First-principles data

Na3H2I (Immm)
functional: HSE
theoretical bandgap: 4.61 eV

BaNiGa2(11-20) (R-3m), 8.3 Å film
functional: HSE
theoretical bandgap: 0.00 eV

Y2CS (P63/mmc)
functional: HSE
theoretical bandgap: 0.67 eV

FeRu4CoAl6 (Amm2)
functional: GGA-PBEsol
remark: not the ground state
theoretical bandgap: 0.00 eV